Computed values

1. electron-attachment-induced CO loss from gas-phase Ni(CO)(PH<sub>3</sub>) giving Ni(PH<sub>3</sub>)⁻: B2GP-PLYP-D3(BJ)//ωB97X-D3(BJ) (remark: not checked against measurements; the double hybrid and the other functionals disagree) thermochemical threshold energy at 0 K 3.31 eV
2. the gas-phase dissociative ionization e⁻ + SbH2Ph → SbHPh + H⁺ + 2 e⁻: PBE0-D3(BJ)//ωB97X-D3(BJ) (remark: not checked against measurements) thermochemical threshold energy at 0 K 16.25 eV
3. gas-phase dissociative electron attachment e⁻ + Ru(allyl)Br(CO)3 → Ru(allyl)Br(CO)2⁻ + CO: PBE0-D3(BJ)//ωB97X-D3(BJ) (remark: not checked against measurements) thermochemical threshold energy at 0 K -0.44 eV
4. gas-phase dissociative electron attachment e⁻ + PMe2(OtBu) → PMe2⁻ + OtBu: B2GP-PLYP-D3(BJ)//ωB97X-D3(BJ) (remark: not checked against measurements) thermochemical threshold energy at 0 K 3.15 eV
5. the gas-phase dissociative electron attachment e⁻ + (CH2SiH3)2 → SiH3CH2CH2SiH2 + H⁻, parent molecule: 1,4-disilabutane: PBE0-D3(BJ)//ωB97X-D3(BJ) (remark: not checked against measurements) thermochemical threshold energy at 0 K 3.13 eV
6. gas-phase reaction e + AsH<sub>2</sub>(SH) → AsH(SH) + H⁺ + 2e: ωB97M-V//ωB97X-D3(BJ) (remark: not checked against measurements) thermochemical threshold energy at 0 K 16.31 eV
7. gas-phase electron-impact dissociative ionization Co(CO)(NO)(PF3) + e⁻ → CO⁺ + Co(NO)(PF3) + 2e⁻: PBE0-D3(BJ)//ωB97X-D3(BJ) (remark: not checked against measurements) thermochemical threshold energy at 0 K 15.57 eV
8. the gas-phase dissociative ionization e⁻ + YI2(OH) → YI2⁺ + OH + 2 e⁻: r²SCAN-D4//ωB97X-D3(BJ) (remark: not checked against measurements) thermochemical threshold energy at 0 K 11.92 eV
9. gas-phase dissociative electron attachment e⁻ + TiCpBr → TiCp + Br⁻: PBE0-D3(BJ)//ωB97X-D3(BJ) (remark: not checked against measurements; a ground state's spin is unsure) thermochemical threshold energy at 0 K 1.58 eV
10. the gas-phase ion-pair formation e⁻ + CoCl3 → CoCl2⁺ + Cl⁻ + e⁻: PBE0-D3(BJ)//ωB97X-D3(BJ) (remark: not checked against measurements) thermochemical threshold energy at 0 K 8.81 eV
11. gas-phase ion-pair formation e⁻ + Zn(NEtMe)2 → Zn(NEtMe)⁻ + NEtMe⁺ (rearranged) + e⁻: ωB97M-V//ωB97X-D3(BJ) (remark: not checked against measurements) thermochemical threshold energy at 0 K 6.86 eV
12. gas-phase reaction e + SiFBr<sub>2</sub>I → SiFBr<sub>2</sub> + I⁺ + 2e: ωB97M-V//ωB97X-D3(BJ) (remark: not checked against measurements) thermochemical threshold energy at 0 K 13.41 eV
13. electron-attachment-induced fragmentation of vapor-phase GeF<sub>2</sub>Cl into GeF<sub>2</sub>⁻ and neutral Cl: PBE0-D3(BJ)//ωB97X-D3(BJ) (remark: not checked against measurements) thermochemical threshold energy at 0 K 0.91 eV
14. the gas-phase dissociative ionization e⁻ + IrBr → Ir⁺ + Br + 2 e⁻: ωB97M-V//ωB97X-D3(BJ) (remark: not checked against measurements; includes a large, rough spin-orbit shift; a ground state's spin is unsure) thermochemical threshold energy at 0 K 11.91 eV
15. the gas-phase dissociative ionization e⁻ + VH3 → VH2⁺ (rearranged) + H + 2 e⁻: r²SCAN-D4//ωB97X-D3(BJ) (remark: not checked against measurements) thermochemical threshold energy at 0 K 9.25 eV
16. gas-phase electron–GaCl(OH) collision process yielding the Ga(OH)⁺ fragment ion, a neutral Cl atom and 2 free electrons: CCSD(T)//ωB97X-D3(BJ) (remark: not checked against measurements) thermochemical threshold energy at 0 K 11.73 eV
17. gas-phase dissociative ionization e⁻ + Cr(acac)2 → Cr(acac) + acac⁺ (rearranged) + 2 e⁻, acac: acetylacetonato: r²SCAN-D4//ωB97X-D3(BJ) (remark: not checked against measurements) thermochemical threshold energy at 0 K 13.84 eV
18. F⁻ + Zr(OH)<sub>3</sub>⁺ ion-pair channel of gas-phase ZrF(OH)<sub>3</sub> under electron impact: ωB97M-V//ωB97X-D3(BJ) (remark: not checked against measurements) thermochemical threshold energy at 0 K 9.68 eV
19. electron-attachment-induced SiH<sub>3</sub>O loss from gas-phase HfCl<sub>3</sub>(OSiH<sub>3</sub>) giving HfCl<sub>3</sub>⁻: ωB97M-V//ωB97X-D3(BJ) (remark: not checked against measurements) thermochemical threshold energy at 0 K 4.74 eV
20. Br⁻ production by DEA to gas-phase IrClBr<sub>2</sub> with IrClBr as the neutral fragment: CCSD(T)//ωB97X-D3(BJ) (remark: not checked against measurements) thermochemical threshold energy at 0 K -1.27 eV
21. F⁻ + CF<sub>3</sub>CF<sub>2</sub>CO⁺ ion-pair channel of gas-phase C<sub>2</sub>F<sub>5</sub>COF under electron impact, parent molecule: pentafluoropropionyl fluoride: ωB97M-V//ωB97X-D3(BJ) (remark: not checked against measurements) thermochemical threshold energy at 0 K 10.23 eV
22. gas-phase OH⁺ formation via e⁻ + PO(OH)<sub>2</sub> → PO(OH) + OH⁺ + 2e⁻: B2GP-PLYP-D3(BJ)//ωB97X-D3(BJ) (remark: not checked against measurements) thermochemical threshold energy at 0 K 15.28 eV
23. Cl⁻ production by DEA to gas-phase ReO<sub>2</sub>Cl<sub>3</sub> with ReO<sub>2</sub>Cl<sub>2</sub> as the neutral fragment: B2GP-PLYP-D3(BJ)//ωB97X-D3(BJ) (remark: not checked against measurements) thermochemical threshold energy at 0 K -1.35 eV
24. the gas-phase ion-pair formation e⁻ + NiCl2(NMe3) → NiCl(NMe3)⁺ + Cl⁻ + e⁻: PBE0-D3(BJ)//ωB97X-D3(BJ) (remark: not checked against measurements) thermochemical threshold energy at 0 K 7.23 eV
25. electron-attachment-induced fragmentation of vapor-phase PO(OH) into P(OH)⁻ and neutral O: B2GP-PLYP-D3(BJ)//ωB97X-D3(BJ) (remark: not checked against measurements) thermochemical threshold energy at 0 K 6.50 eV
26. the gas-phase dissociative ionization e⁻ + Ti(SiCl3)Cl3 → Ti(SiCl3)Cl2⁺ + Cl + 2 e⁻: ωB97M-V//ωB97X-D3(BJ) (remark: not checked against measurements; a ground state's spin is unsure) thermochemical threshold energy at 0 K 11.63 eV
27. H⁻ + BH<sub>2</sub>(CO)⁺ ion-pair channel of gas-phase BH<sub>3</sub>(CO) under electron impact: B2GP-PLYP-D3(BJ)//ωB97X-D3(BJ) (remark: not checked against measurements) thermochemical threshold energy at 0 K 11.22 eV
28. the gas-phase dissociative electron attachment e⁻ + Ir(SiH3)(CO)2 → Ir(SiH3)(CO)⁻ + CO: PBE0-D3(BJ)//ωB97X-D3(BJ) (remark: not checked against measurements; includes a large, rough spin-orbit shift) thermochemical threshold energy at 0 K 0.13 eV
29. ion-pair production in the gas phase (e + AlH(OH)<sub>2</sub> → AlH(OH)⁺ + OH⁻ + e): CCSD(T)//ωB97X-D3(BJ) (remark: not checked against measurements) thermochemical threshold energy at 0 K 10.86 eV
30. gas-phase ion-pair formation e⁻ + Ta(O)Me3 → TaMe3⁺ + O⁻ + e⁻: r²SCAN-D4//ωB97X-D3(BJ) (remark: not checked against measurements) thermochemical threshold energy at 0 K 13.31 eV
31. gas-phase dissociative electron attachment e⁻ + TaO(OMe) → Ta(OMe)⁻ + O: ωB97M-V//ωB97X-D3(BJ) (remark: not checked against measurements; spin-contaminated) thermochemical threshold energy at 0 K 7.71 eV
32. gas-phase electron–MoSCl<sub>4</sub> collision process yielding the MoSCl<sub>3</sub>⁺ fragment ion, a neutral Cl atom and 2 free electrons: PBE0-D3(BJ)//ωB97X-D3(BJ) (remark: not checked against measurements) thermochemical threshold energy at 0 K 10.40 eV